r2SCAN+rVV10 run on Eu3PI3 (Cc) finished: crystallographic density Dx = 6.19 g/cm^3, decomposition energy ΔEd (compound minus competing phases) = 130 meV/atom, atomisation energy per atom = 3.80 eV atom⁻¹
r²SCAN run on TaNiP (Pnma) finished: crystallographic density Dx = 11.76 g/cm^3, atomisation energy per atom = 6.14 eV atom⁻¹, N(EF) = 0.134 per eV per atom